{"formula": "NaBaHfNbO6", "sg": "F-43m", "xc": "SevenNet-l3i5+D3(BJ) (machine-learned potential)", "formation energy from the elements [eV/atom]": -2.95}
{"formula": "ruthenium iridium nickel silicide RuIrNi4Si6", "sg": "Pmm2", "xc": "SevenNet-l3i5 (machine-learned potential)", "formation energy from the elements [eV/atom]": -0.49}
{"formula": "In2CuAuSe2Te2", "sg": "C2", "xc": "PET-OMAD-S+D3(BJ) (machine-learned potential)", "formation energy from the elements [eV/atom]": -0.15}
{"formula": "Ba3GaO", "sg": "Pm-3m", "xc": "TM", "formation energy from the elements [eV/atom]": -1.21}
{"formula": "ordered Cs0.4Na0.6Br", "sg": "C2/m", "xc": "r²SCAN", "formation energy from the elements [eV/atom]": -1.97}
{"formula": "HfSc3Zn2Al6 intermetallic", "sg": "R3m", "xc": "r²SCAN", "formation energy from the elements [eV/atom]": -0.50}
{"formula": "titanium tantalum carbide TiTa3C2", "sg": "C2/m", "xc": "SCAN", "remark": "doubtful: it includes the strain energy of another functional's geometry", "formation energy from the elements [eV/atom]": -0.67}
{"formula": "CoPd3Ni4 intermetallic", "sg": "P4/mmm", "xc": "SevenNet-l3i5 (machine-learned potential)", "formation energy from the elements [eV/atom]": 0.02}
{"formula": "Ba2Zn3 intermetallic", "sg": "R-3m", "xc": "vdW-DF", "remark": "doubtful: it includes the strain energy of another functional's geometry", "formation energy from the elements [eV/atom]": -0.18}
{"formula": "Y2ScInN4", "sg": "I-4m2", "xc": "GAM", "remark": "doubtful: it includes the strain energy of another functional's geometry", "formation energy from the elements [eV/atom]": -0.65}
{"formula": "cobalt platinum silicide CoPtSi4", "sg": "P4/mmm", "xc": "LAK", "formation energy from the elements [eV/atom]": -0.28}
{"formula": "NaLi2MoO4", "sg": "I-42m", "xc": "RPA@r2SCAN", "formation energy from the elements [eV/atom]": -2.04}
{"formula": "Pd4In3Sn3 intermetallic", "sg": "Pm", "xc": "GGA-PBEsol", "formation energy from the elements [eV/atom]": -0.44}
{"formula": "vanadium sulfide V2S3", "sg": "R-3c", "xc": "SCAN", "remark": "doubtful: it includes the strain energy of another functional's geometry", "formation energy from the elements [eV/atom]": -1.05}
{"formula": "In2O6BrCl", "sg": "R3m", "xc": "HSE06", "formation energy from the elements [eV/atom]": -0.08}
{"formula": "Ba2NiAg3Si2", "sg": "P3m1", "xc": "GGA-PBEsol", "formation energy from the elements [eV/atom]": -0.22}
{"formula": "ordered Be3Cd0.5Hg0.5S4", "sg": "F-43m", "xc": "HSE06", "formation energy from the elements [eV/atom]": -0.89}
{"formula": "hafnium bismuth phosphide Hf6Bi2P", "sg": "P-62m", "xc": "revTPSS", "formation energy from the elements [eV/atom]": -0.50}
{"formula": "CaRu2BGe2", "sg": "P4/mmm", "xc": "LAK", "formation energy from the elements [eV/atom]": -0.43}
{"formula": "lithium cadmium gallium sulfide LiCd2GaS4", "sg": "I-42m", "xc": "MACE-MPA-0+D3(BJ) (machine-learned potential)", "formation energy from the elements [eV/atom]": -0.91}
{"formula": "RbNa2Tl3I6", "sg": "C2/m", "xc": "vdW-DF-C09", "remark": "doubtful: it includes the strain energy of another functional's geometry", "formation energy from the elements [eV/atom]": -1.36}
{"formula": "potassium magnesium iodide K2MgI4", "sg": "Cmmm", "xc": "GGA-PBEsol", "formation energy from the elements [eV/atom]": -1.47}
{"formula": "Pt2NiCu9 intermetallic", "sg": "Cmmm", "xc": "r²SCAN", "formation energy from the elements [eV/atom]": -0.09}
{"formula": "Co3Pt5", "sg": "Pmm2", "xc": "optB88-vdW", "remark": "doubtful: it includes the strain energy of another functional's geometry", "formation energy from the elements [eV/atom]": 0.02}
{"formula": "Ge2Cu3ZnO6", "sg": "P4mm", "xc": "rVV10", "formation energy from the elements [eV/atom]": -0.84}
{"formula": "CoNiPt2 intermetallic", "sg": "P-6m2", "xc": "TM", "remark": "doubtful: it includes the strain energy of another functional's geometry", "formation energy from the elements [eV/atom]": -0.01}
{"formula": "lead tin selenide PbSn5Se6", "sg": "C2/m", "xc": "GGA-PBEsol", "formation energy from the elements [eV/atom]": -0.45}
{"formula": "scandium zirconium indium carbide Sc3ZrIn2C2", "sg": "P-3m1", "xc": "MS-PBEl", "remark": "doubtful: it includes the strain energy of another functional's geometry", "formation energy from the elements [eV/atom]": -0.65}
{"formula": "ordered Hg0.6Cd0.4S", "sg": "R3m", "xc": "vdW-DF-C09", "remark": "doubtful: it includes the strain energy of another functional's geometry", "formation energy from the elements [eV/atom]": -0.44}
{"formula": "sodium lithium copper carbide Na2LiCu3C6", "sg": "R32", "xc": "r²SCAN", "formation energy from the elements [eV/atom]": 0.24}
{"formula": "RhSbSe4", "sg": "C2/m", "xc": "MACE-MPA-0 (machine-learned potential)", "remark": "doubtful: it includes the strain energy of another functional's geometry", "formation energy from the elements [eV/atom]": -0.30}
{"formula": "Ti2Al3Ir3", "sg": "R-3m", "xc": "r²SCAN", "formation energy from the elements [eV/atom]": -0.73}